1. ScSr2SbO6 [No. 14], mobile holes (h⁺): HSE06 with spin–orbit coupling thermoelectric power at 600 K and a carrier density of 1e+18 cm⁻³ 814 μV K⁻¹, thermoelectric power at 600 K and a carrier density of 1e+19 cm⁻³ 616 μV K⁻¹, thermoelectric power at 600 K and a carrier density of 1e+20 cm⁻³ 418 μV K⁻¹, thermoelectric power at 600 K and a carrier density of 1e+21 cm⁻³ 222 μV K⁻¹
2. grattarolaite (Fe3O7P) [No. 160]: r2SCAN+U one-dimensional r.m.s. amplitude of vibration of iron atoms at 0 K 0.040 Å, one-dimensional r.m.s. amplitude of vibration of phosphorus atoms at 0 K 0.041 Å, one-dimensional r.m.s. amplitude of vibration of oxygen atoms at 0 K 0.060 Å
3. Sn4Sr4O11 [No. 1], free carriers (electrons): r2SCAN with spin–orbit coupling thermoelectric power at 600 K and a carrier density of 1e+18 cm⁻³ -662 μV K⁻¹, thermoelectric power at 600 K and a carrier density of 1e+19 cm⁻³ -465 μV K⁻¹, thermoelectric power at 600 K and a carrier density of 1e+20 cm⁻³ -274 μV K⁻¹, thermoelectric power at 600 K and a carrier density of 1e+21 cm⁻³ -112 μV K⁻¹
4. FeI2 [No. 12], at a temperature of 300 K: r2SCAN+U+rVV10 κ-weighted median phonon group velocity for transport along the least conductive direction 1.1 km/s, median lifetime of the phonons responsible for heat conduction along the hardest heat-flow direction 26 ps
5. GaInAg2Te4 [No. 82], free carriers (electrons): HSE06 with spin–orbit coupling peak thermoelectric power factor per relaxation time at room temperature 1.1 ×10¹⁰ W/(m K² s), peak thermoelectric power factor per relaxation time at 600 K 3.6 ×10¹⁰ W/(m K² s), peak thermoelectric power factor per relaxation time at 900 K 12 ×10¹⁰ W/(m K² s)
6. ScFeSr2O5 [No. 36]: r2SCAN+U and HSE06 stiffness coefficient c11 249 GPa, stiffness coefficient c12 85.2 GPa, stiffness coefficient c13 62.6 GPa, stiffness coefficient c22 178 GPa, stiffness coefficient c23 68.5 GPa, stiffness coefficient c33 155 GPa
7. BaSiF6 [Fm-3m]: r2SCAN (remark: has imaginary modes) high-frequency relative permittivity 1.75, refractive index n 1.32, n_max − n_min 0.000, reflectance in the transparent region below the gap 0.019, electronic dipole polarizability 7.48 Å³ per formula unit, highest polar LO phonon frequency 808 cm-1
8. HfMgBi2O6 [No. 146]: r2SCAN high-frequency edge of the phonon DOS 697 cm-1, maximum longitudinal phonon frequency at the Gamma point 697 cm-1, average phonon wavenumber 300 cm-1, Debye temp. (from avg. phonon frequency) 575 K, largest gap in the phonon spectrum 43 cm-1, zero-point energy 55.7 meV atom⁻¹
9. PtCaSi [No. 198], free carriers (electrons): r2SCAN with spin–orbit coupling (remark: The undoped crystal's own electrons and holes change the coefficient by 10 μV/K or more up to 10²¹ per cm³ at 300 K, up to 10²¹ at 600 K and up to 10²¹ at 900 K, and the second set's often at heavier doping and lower temperature too. Those values, of which some even have their sign reversed, hang on the overlap, and on giving electrons and holes the same relaxation time. HSE06 gives these bands no gap) thermoelectric power at 600 K and a carrier density of 1e+18 cm⁻³ 16 μV K⁻¹, thermoelectric power at 600 K and a carrier density of 1e+19 cm⁻³ 16 μV K⁻¹, thermoelectric power at 600 K and a carrier density of 1e+20 cm⁻³ 16 μV K⁻¹, thermoelectric power at 600 K and a carrier density of 1e+21 cm⁻³ 16 μV K⁻¹
10. CsZn4B3O9 [No. 13]: r2SCAN (remark: without LO-TO splitting) highest Γ-point phonon frequency 1402 cm-1
11. VSrTlO4 [No. 19]: r2SCAN largest linear electro-optic coefficient 0.36 pm/V, max. electro-optic FOM (n³r) 3.07 pm/V, maximum electro-optic figure of merit n³r/ε (ε along the field) 0.16 pm/V
12. Cu2Ga2TeSe3 [C2], holes: r2SCAN with spin–orbit coupling (remark: The undoped crystal's own electrons and holes change the coefficient by 10 μV/K or more up to 10¹⁸ per cm³ at 600 K and up to 10¹⁹ at 900 K, and the second set's often at heavier doping and lower temperature too. Those values, of which some even have their sign reversed, hang on the gap, and on giving electrons and holes the same relaxation time. r2SCAN usually makes a gap too narrow. HSE06 gives these bands a gap of 1.22 eV) thermoelectric power at room temperature and a carrier density of 1e+18 cm⁻³ 458 μV K⁻¹, thermoelectric power at room temperature and a carrier density of 1e+19 cm⁻³ 274 μV K⁻¹, thermoelectric power at room temperature and a carrier density of 1e+20 cm⁻³ 133 μV K⁻¹, thermoelectric power at room temperature and a carrier density of 1e+21 cm⁻³ 59 μV K⁻¹
13. FeMg2BaH8 [No. 164]: r2SCAN rms thermal displacement of Ba atoms parallel to c at 298 K 0.088 Å, √⟨u_⊥c²⟩ of Ba at 298 K 0.091 Å, rms thermal displacement of Mg atoms parallel to c at 298 K 0.093 Å, √⟨u_⊥c²⟩ of Mg at 298 K 0.093 Å, rms thermal displacement of Fe atoms parallel to c at 298 K 0.080 Å, √⟨u_⊥c²⟩ of Fe at 298 K 0.067 Å
14. Rh2O3(II), free carriers (electrons): HSE06 with spin–orbit coupling thermoelectric power at 900 K and a carrier density of 1e+18 cm⁻³ -807 μV K⁻¹, thermoelectric power at 900 K and a carrier density of 1e+19 cm⁻³ -609 μV K⁻¹, thermoelectric power at 900 K and a carrier density of 1e+20 cm⁻³ -411 μV K⁻¹, thermoelectric power at 900 K and a carrier density of 1e+21 cm⁻³ -221 μV K⁻¹
15. SbSeO3F [No. 11], free carriers (electrons): r2SCAN with spin–orbit coupling thermoelectric power at 900 K and a carrier density of 1e+18 cm⁻³ -780 μV K⁻¹, thermoelectric power at 900 K and a carrier density of 1e+19 cm⁻³ -581 μV K⁻¹, thermoelectric power at 900 K and a carrier density of 1e+20 cm⁻³ -383 μV K⁻¹, thermoelectric power at 900 K and a carrier density of 1e+21 cm⁻³ -188 μV K⁻¹
16. CuSc5Te8 [F-43m]: r2SCAN+rVV10 (remark: without LO-TO splitting) highest Γ-point phonon frequency 257 cm-1
17. LaCN2Br [No. 11], at a temperature of 600 K: r2SCAN phonon frequency at which cumulative κ_lat reaches 50% of the total 64 cm-1, phonon frequency at which cumulative κ_lat reaches 90% of the total 143 cm-1
18. VAgAsO6 [No. 15], at a temperature of 300 K: r2SCAN lattice thermal conductivity along the a axis within a single 100 nm grain 5.7 W/mK, b-axis lattice thermal conductivity of a single 100 nm grain 4.8 W/mK, c-axis lattice thermal conductivity of a single 100 nm grain 2.7 W/mK
19. ZnCaSrAsP [No. 36], at a temperature of 600 K: r2SCAN phonon frequency below which 50% of the heat is carried for a grain size of 100 nm 55 cm-1, phonon frequency below which 90% of the heat is carried for a grain size of 100 nm 172 cm-1
20. Ca2OTe [No. 129], at a temperature of 600 K: r2SCAN third- to second-order force ratio F_3/F_2 in percent at classical thermal displacements 24, Γ_4ph as a percentage of Γ_total for heat-carrying phonons 21, off-diagonal contribution to lattice thermal conductivity in percent 11
21. TcO2 [No. 14]: r2SCAN vibrational free energy F_vib at T = 50 K 76 meV atom⁻¹, vibrational free energy F_vib at T = 100 K 75 meV atom⁻¹, vibrational free energy F_vib at T = 200 K 69 meV atom⁻¹, vibrational free energy F_vib at T = 298 K 56 meV atom⁻¹, vibrational free energy F_vib at T = 600 K -17 meV atom⁻¹, vibrational free energy F_vib at T = 1000 K -169 meV atom⁻¹
22. Ba2Se3S [No. 1]: r2SCAN+rVV10 rms displacement of Ba along the a axis at 298 K 0.128 Å, Ba rms displacement from equilibrium along b, ⟨u_b²⟩^(1/2), at 298 K 0.129 Å, rms thermal displacement of Ba atoms parallel to c at 298 K 0.119 Å, rms displacement of Se along the a axis at 298 K 0.139 Å, Se rms displacement from equilibrium along b, ⟨u_b²⟩^(1/2), at 298 K 0.129 Å, rms thermal displacement of Se atoms parallel to c at 298 K 0.139 Å
23. ScKO2 [No. 166], at a temperature of 600 K: r2SCAN phonon thermal conductivity (κ_ph) 4.7 W/mK, isotopically pure κ_ph 4.7 W/mK, phonon thermal conductivity κ_ph in grains of size 100 nm 3.9 W/mK, lattice thermal diffusivity α_L 1.6 mm²/s, isochoric heat capacity per unit volume 2.88 MJ/(m³ K), anharmonic linewidth/frequency (heat-capacity-weighted, %) 4.6
24. La3Mg2Sb3O14 [R-3m]: r2SCAN (remark: has imaginary modes) lowest phonon frequency ω_min (imaginary shown as negative) -148 cm-1, high-frequency edge of the phonon DOS 771 cm-1